Calculated properties

| Compound | Case | Method | Remark | Principal ²⁹Si hyperfine value (smallest in size) [MHz] | Principal ²⁹Si hyperfine value (middle in size) [MHz] | Principal ²⁹Si hyperfine value (largest in size) [MHz] |
|---|---|---|---|---|---|---|
| 4H-SiC | Ir interstitial defect, 4H polytype, charge +2, spin 1/2, about Cs symmetry, nucleus: Si with 4 C at 1.76 to 2.04 Å and 1 Ir at 2.18 Å, 2.18 Å from the atom with the most spin | HSE06 | this charge is never the stable one; sensitive to the k-mesh; the isotropic part lacks core polarization | 0.83 | 1.66 | -18.8 |